First-principles data

When the reaction Ti(C6H6)* → Ti* + C6H6* on Si-terminated C54-TiSi2(111) is calculated with optB88-vdW//rev-vdW-DF2 (remark: the same calculation in rev-vdW-DF2 missed its lab check; only an estimate, as no saddle converged), the activation energy (Ea) relative to the adsorbed reactant state is 1.41 eV.

When aqueous-phase rupture of the Ti–O linkage in Ti(OH)3-OTi(OH)3, a cluster mimicking TiO2, by HF2⁻ in the presence of NH4⁺ (pathway with the new ligand coordinating to the metal first, 3 additional explicit waters, preformed etchant complex at 1 mol/L) is calculated with ωB97M-V/SMD//B3LYP-D4 (remark: this method missed its lab check; includes the metal's uptake of water; the metal may hold too few waters; forms with a further bridge, which can be much lower, were left out), the electronic energy change from the isolated reactants to the product complex is -113.4 kJ/mol.

When Fe substituting for Ga at the I1 intrinsic stacking fault on (0001) in GaN [#186] (charge state 0) is calculated with DFT (r2SCAN), the μ(Fe) at the nearest site to the fault plane is 3.91 μB and the magnetic moment of Fe far from the fault is 3.91 μB.

When the reaction [C5H7O2]* + MoCl5 → Cl* + [C5H7O2]MoCl4* at a full inhibitor layer of acetylacetone (enol) (bound by Hacac → C5H7O2* + ½ H2; 3.4 per nm²) on bare TiN(100) (1.78 nm² cell, gas at 10 Pa) is calculated with transition-state theory on r2SCAN+rVV10 (remark: not checked against measurements; each molecule is taken to wait as the bound ion; from a constrained structure, not a true saddle; other bonds change too; the adsorbed precursor is ionized, so this holds only at about one per cell; the product can fall back, so it assumes a further step that takes 1 s; with estimated vibrations), the log10 of the net rate per site in s⁻¹ at 250 °C, ignoring competing reactions is -11.3, the log10 of the net rate per site in s⁻¹ at 400 °C, ignoring competing reactions is -9.0 and the log10 of the net rate per site in s⁻¹ at 550 °C, ignoring competing reactions is -7.7.

We ran rev-vdW-DF2 on the reaction ScCl* → Sc* + Cl* on Al/Sc-terminated Al3Sc(111) precovered with 13.8 Al per nm² (periodic surface cell of 1.16 square nanometres) (remark: this method missed its lab check on clean surfaces' barriers) and found that its activation energy (Ea) relative to the adsorbed reactant state is 1.30 eV, its activation energy of the reverse reaction from the separately adsorbed products is 0.08 eV and its transition-state destabilisation relative to the clean surface, both energies referenced to the gas (positive = less stable) is 0.74 eV.

We ran hybrid DFT (HSE06) on a Si vacancy near the interface of SiO2 on the polar faces of 4H-SiC (0.7 Å into the 4H-SiC from interface 1, the Si face, (0001), of 4H-SiC against SiO2, at a site bonded to 3 C + 1 O) (remark: one site in one model; the defect moves or rebonds away from this site; includes a wider rearrangement of the stack; this method missed its lab check) and found that its thermodynamic transition level ε(+1/0) relative to the valence band maximum of amorphous SiO2 is 4.40 eV and its separation between the amorphous SiO2 conduction-band edge and the +1/0 trap level, EC − Et is 3.07 eV.

We ran r2SCAN+rVV10 on the etch step (*Si)GeF3 + F2(g) → *SiF + GeF4(g) (F2 breaking the last Ge-Si back bond) on Si(111) capped by a monolayer of H, one on each topmost Si (in-plane supercell area: 1.15 nm2) and found that its length of the Si–F bond formed in the reaction, in the product geometry is 1.62 Å.

We ran DFT (r2SCAN) on w-Al0.67Sc0.33N:B with B at 8.33% of cation sites ((0001) film, εxx = εyy = +1%, single SQS cell (Al28Sc16B4N48), single ferroelectric domain) (remark: the same calculation in r2SCAN+rVV10 missed its lab check) and found that its effective piezoelectric coefficient d33,f of a clamped film along the film normal is 13.33 pm/V.

When Zn replacing Ga in beta-Ga2O3 (charge 0, spin 1/2, on the Ga site with 4 O at a mean 1.84 Å, about Cs symmetry, nucleus: Ga with 4 O at 1.83 to 1.87 Å, 4.43 Å from the atom with the most spin, mean of 2 alike) is calculated with hybrid DFT (HSE06) (remark: the isotropic part lacks core polarization), the ⁶⁹Ga principal hyperfine coupling constant (smallest in magnitude) is -1.67 MHz, the middle principal value of A(⁶⁹Ga) by magnitude is -3.81 MHz and the ⁶⁹Ga principal hyperfine coupling constant (largest in magnitude) is -4.10 MHz.

When AlH(NH3)⁺ → H⁺ + Al(NH3) in the gas phase is calculated with ωB97M-V//ωB97X-D3(BJ) (remark: not checked against measurements; a structure keeps a stray imaginary mode), the ΔE of dissociation at 0 K is 10.00 eV.

We ran DFT (r2SCAN) on an In atom (bonded to 5 O; 3.74 Å from the defect) at interstitial H (charge -1; as a hydroxyl; nearest metals Ga at 2.5 Å, Ga at 2.7 Å, In at 2.7 Å, Zn at 2.7 Å and Ga at 2.8 Å) in a-InGaZnO4 (remark: not checked against measurements; a learned potential made the glass; it may ionize in a larger cell; metals trap two of the electrons, and in HSE06 such forms are almost never as stable as charge +1; includes a lasting rearrangement of the glass; without the cell's charged background, about 0.2 eV higher per unit of positive charge; with the core hole its sign may differ) and found that its ΔEB(In 1s, initial state) with respect to the pristine-film In average is 0.10 eV and its In 1s binding energy shift in the initial-state approximation, relative to the same atom without the defect is -0.01 eV.

We ran rev-vdW-DF2//r2SCAN+rVV10 on trichloro(propyl)silane adsorbed on methylated amorphous SiO2 (a model of SiOCH), with 2.8 Si-CH3 and 1.4 OH per nm² (1.45 nm² cell) (remark: not checked against measurements; one patch of a glass that a learned potential made; the slab may have a lower form) and found that its E_ads of the molecule (negative = bound) is -0.63 eV.

We ran DFT-PBEsol on Au diffusing interstitially in 4H-SiC (path: the lowest for long-range travel within one plane, charge -1) (remark: a rival form or path lies close; not checked against measurements) and found that its minimum eigenvalue of ΔPij = Pij(saddle) − ⟨Pij(ground state)⟩, averaged over orientations, P being the elastic dipole tensor (positive for expansion) is -6.8 eV, its middle principal value of the elastic dipole difference between the transition state and the orientational average of the ground state, positive for expansion is 4.6 eV and its maximum eigenvalue of the elastic dipole difference P_saddle − ⟨Pgs⟩, with ⟨ ⟩ the average over orientations (positive = expansive) is 17.7 eV.

We ran ωB97X-D3(BJ) on an intermediate of the gas-phase ligand exchange BCl3 + AlI3 → BCl2I + AlClI2 (singlet, with both the old and the new bonds) and found that its Al–Cl distance (bond formed in the reaction) is 2.28 Å and its bond order (Mayer) of the Al–Cl bond formed on going from reactants to products is 0.68.

We ran transition-state theory on optB88-vdW//r2SCAN+rVV10 on the reaction N-H* + Ru(tmm)(CO)3 → N-Ru(CO)3(tmm·H)* (Ru(tmm)(CO)3 = tricarbonyl(trimethylenemethane)ruthenium) on amorphous Si3N4 surface with 4.3 NH2 nm⁻² and 4.3 NH nm⁻² (supercell area 1.16 nm², p_gas = 10 Pa) (remark: r2SCAN+rVV10 missed its lab check on sticking probabilities; its edge-sharing tetrahedra may be unusually reactive; one patch of a glass that a learned potential made; the adsorbed and transition states count from slightly different forms of the surface; the product can fall back, so it assumes a further step that takes 1 s; the reference surface relaxed to a lower form; the saddle may be that of another motion; the slab has a lower form; with estimated vibrations) and found that its log10 of the net rate per site in s⁻¹ at 150 °C, ignoring competing reactions is -7.6, its log10 of the net rate per site in s⁻¹ at 250 °C, ignoring competing reactions is -8.7, its log10 of the net rate per site in s⁻¹ at 350 °C, ignoring competing reactions is -9.5 and its log10 of the net rate per site in s⁻¹ at 450 °C, ignoring competing reactions is -10.0.

When a doubly H-occupied O vacancy in amorphous indium gallium oxide (In/Ga = 2/1) (site mean) is calculated with HISS (remark: a learned potential made the glass; not checked against measurements; only 4 of 8 sites gave a value; in r2SCAN it would probably ionise first at some sites), the metal-to-oxygen transfer barrier for one of two metal-bound H (lowest single hop, giving M–H and OH, charge state 0) is 1.47 eV.

We ran PBEsol ΔSCF on r2SCAN+rVV10 geometries on an S atom (bonded to 3 O and C) of intact adsorbed MeSO3H on hydroxylated monoclinic HfO2(-111) surface (2.3 terminal OH/nm², 2.3 bridging OH/nm²) (surface coverage 0.76 nm⁻²) (remark: its lab check passed, but had no case like this; at best metastable, as a reacted form is lower) and found that its S 2p3/2 BE (vs. E_vac of the adsorbate-free surface, one-point calibration to experiment) is 174.69 eV.

When the transition state of the gas-phase ligand exchange SiHCl3 + AlH(CH3)2 → SiH2Cl2 + Al(CH3)2Cl (singlet path) is calculated with ωB97X-D3(BJ), the magnitude of the imaginary vibrational frequency is 180 cm-1, the length of the additional Si-Al bond between the two reactants is 2.92 Å, the Si-Al Mayer bond order (extra bond between the reactants) is 0.16 and the Hirshfeld partial charge summed over the first reactant's atoms is -0.05 e.

When the surface reaction CH3CH(CH3)CHC(CH3)CH3_ads → CH3C(CH3)CHC(CH3)CH3_ads + H_ads on single-crystal Ru(0001) is calculated with RPBE//rev-vdW-DF2 (remark: not checked against measurements), the surface reaction energy ΔE, each adsorbate in its own cell is -0.31 eV.

When the fourth transition state in the aqueous cleavage of the Si-O bond of SiF3-OSiH3 (a cluster model of SiO2) by water (helped by H2PO4⁻) (3 further explicit waters, etchant at 1 mol/L, associative path; at this point: Si-O breaks) is calculated with B3LYP-D4/C-PCM, the Si–O distance to the leaving group is 2.482 Å and the magnitude of the imaginary vibrational frequency is 47 cm-1.

We ran PBE0-D3(BJ)/SMD//B3LYP-D4 on Si–F bond scission by OH⁻(aq) in the Si(SiH3)3–F cluster representing a halogen-etched Si surface (1 further explicit water, etchant at 1 mol/L, associative path) (remark: this method missed its lab check; with so few waters the separated reactants lie too high, so the etchant seems too reactive) and found that its free energy of the pre-reaction complex with respect to the isolated reactants at 25 °C is 27.7 kJ/mol, its relative Gibbs energy of the intermediate adduct (25 °C, separated reactants taken as zero) is -32.5 kJ/mol, its Gibbs free energy change ΔG on going from the separated reactants to the second TS (Si–F scission) at 25 °C is -30.7 kJ/mol and its relative free energy of the product complex (PC) at 25 °C, with the sum of the isolated reactants set to zero is -56.8 kJ/mol.

We ran scalar-relativistic PBE0 on an isolated pair of neutral Cu and Sb atoms (lowest electronic state found, relative to the separate atoms) (remark: not checked against measurements) and found that its E_int at R = 1.3 Å is 39.37 eV, its E_int at R = 1.4 Å is 24.51 eV, its E_int at R = 1.5 Å is 14.99 eV, its E_int at R = 1.6 Å is 8.806 eV, its E_int at R = 1.8 Å is 2.129 eV and its E_int at R = 2 Å is -0.656 eV.

When tetraisopropoxohafnium adsorbed on bare Cu(111) surface (1.48 nm² periodic slab model) is calculated with RPBE//r2SCAN+rVV10 (remark: not checked against measurements), the E_ads of the molecule (negative = bound) is 1.20 eV.

We ran DFT (r2SCAN) on the Σ21 (111) twist grain boundary in fcc Ag (remark: not checked against measurements) and found that its ideal work of separation referenced to relaxed pristine surfaces is 1.63 J m-2 and its bulk cleavage energy on the grain boundary planes is 1.84 J m-2.

When the gas-phase bond fission of CHF2Br yielding CHF2 + Br is calculated with PBE0-D3(BJ)//ωB97X-D3(BJ) (remark: not checked against measurements), the dissociation energy at 0 K is 2.91 eV.

When RhCl3* dissociation to RhCl2* + Cl* on Si-terminated RhSi(011), a MnP-type structure indexed with b < a < c is calculated with r2SCAN+rVV10//rev-vdW-DF2 (remark: the same calculation in rev-vdW-DF2 missed its lab check; the barrier may be too low, as DFT didn't follow the whole path; it probably has a faster way to split), the activation energy (Ea) relative to the adsorbed reactant state is 0.46 eV and the transition-state energy relative to the gas-phase reactant is -4.51 eV.

When an O atom (bonded to 2 In and 2 Ga at 1.89 to 2.30 Å) in a-In–Ga–Zn–O with cation ratio In:Ga:Zn = 4:2:3 (pristine structure from quench run 1) is calculated with DFT (r2SCAN) (remark: such values missed their lab check; a learned potential made the glass), the ¹⁷O quadrupole coupling constant (C_Q) is 3.27 MHz and the EFG tensor asymmetry is 0.54.

When gaseous B2Br4 (name: diboron tetrabromide) is calculated with ωB97M-V//ωB97X-D3(BJ), the Br 4p weight in the hole orbital created by vertical ionization is 78 %, the B 2p weight in the hole orbital created by vertical ionization is 14 %, the B 2s weight in the hole orbital created by vertical ionization is 5 % and the RMS radius of the orbital vacated by vertical ionization is 2.4 Å.

We ran RPBE//rev-vdW-DF2 on the reaction Ru(acac)2(CO)2* + H* → Ru(acac)(CO)2* + Hacac* on Al-terminated RuAl(100) (Hacac: acetylacetone (enol), acac: acetylacetonate) (remark: the barrier may be too low, as DFT didn't follow the whole path; the barrier may be far too high, as the path may not begin at the reactant's lowest pose; only an estimate, as no saddle converged) and found that its activation energy relative to the separately adsorbed reactants is 1.26 eV.

When the gas-phase DEA reaction MoCl(CO)2 + e⁻ → Mo(CO)2 + Cl⁻ is calculated with r2SCAN-D4//ωB97X-D3(BJ) (remark: not checked against measurements; a ground state's spin is unsure), the reaction threshold energy from thermochemistry at 0 K is 0.74 eV.

We ran HISS on interstitial hydrogen near the interface between amorphous Al2O3 and the underlying amorphous In3GaZn2O8 (d = 6.8 Å from interface 2 into a-In3GaZn2O8, bonding: 1 O (q = +1), 1 In + 1 Zn (q = -1), EF = VBM of a-In3GaZn2O8, reference: molecular H2) (remark: one site in one model; not checked against measurements) and found that its E^f (q = +1) is -4.17 eV and its E^f (q = -1) is 4.05 eV.

When gaseous Si(SiMe3)Cl3 (name: trichloro(trimethylsilyl)silane) is calculated with binary-encounter-Bethe (BEB) theory on Hartree-Fock orbitals with an ωB97M-V threshold (remark: not checked against measurements), the total electron-impact ionization cross section at 10 eV is 0.0438 Å², the total electron-impact ionization cross section at 12 eV is 0.394 Å², the total electron-impact ionization cross section at 15 eV is 2.29 Å², the total electron-impact ionization cross section at 20 eV is 7.88 Å², the total electron-impact ionization cross section at 30 eV is 15.7 Å² and the total electron-impact ionization cross section at 50 eV is 22.0 Å².